Calculated properties

| Compound | Symmetry | System | Functional | Remark | Result |
|---|---|---|---|---|---|
| Ti₂Al₂Hf₂C₅ | R3̄m | neutral vacant Hf site, supercell of 33 atoms | r2SCAN+SOC | doubtful: the average over energy may be far from the value at the Fermi level itself, and can even change the other way | density of states within about 0.4 eV of the Fermi level 0.198 states/eV per atom |
| Mg₂HfIn | P4/mmm | Hf-site Nb, sublattice concentration 1/8 | BEEF-vdW | - | substitution energy 0.4 eV |